{"compound": "monoclinic Be2Ge2Sb3P", "space_group": "No. 5", "method": "HSE06", "calculated energy band gap [eV]": 0.58}
{"compound": "Ca3PbS4", "space_group": "Pmmm", "method": "r2SCAN", "r2SCAN high-frequency relative permittivity": 6.08}
{"compound": "tetragonal ErRh2B2C", "space_group": "No. 139", "method": "PBEsol", "bulk modulus B_0 [GPa]": 222}
{"compound": "SrBPO5", "space_group": "P3121", "method": "r2SCAN", "density [g/cm³]": 3.75, "E_compound − E_competing phases [meV/atom]": -25, "atomisation energy per atom [eV atom⁻¹]": 6.10, "expt.": "density = 3.699 g/cm³ (trigonal, X-ray density)"}